DFT results

Calculations on Ge substituting for Al in GaAlN2 [Pmc21] (1 in 8) with PBE+D3 (remark: doubtful: it includes the strain energy of another functional's geometry) yield a ΔE_sub of 4.63 eV.